Computed values

Task: estimate the PET-OMat-S (machine-learned potential) result for hafnium titanium nitride (HfTi2N3) in C2/m (C2/m-ordered).
Answer: formation energy per atom -1.8 eV atom⁻¹

Task: estimate the PBE result for titanium orthosilicate (TiSiO4) in C2 (+1.5% (001) biaxial strain, out-of-plane dimension fixed).
Answer: avg. NN distance rNN 1.695 Å, minimum distance from Ti to its nearest neighbors 1.829 Å and longest Ti–neighbour distance in the first coordination sphere 1.834 Å

Task: estimate the Stillinger-Weber (force field) result for ordered Cd0.5Zn0.5S in F-43m.
Answer: average volume per atom 22 Å3/atom

Q: What does PBEsol give for rutile magnesium fluoride?
A: The volumetric mass density is 3.142 g/cm3, the unit-cell parameter a is 4.637 Å, the length of lattice vector c is 3.063 Å and the Mg-site bond length averaged over the 6 nearest neighbours is 1.998 Å.
Experiment gives it a density of 3.18 g/cm³ (Irtran-1) and a = 4.623, c = 3.052 Å (rutile, single crystal, 298 K, single-crystal X-ray diffraction).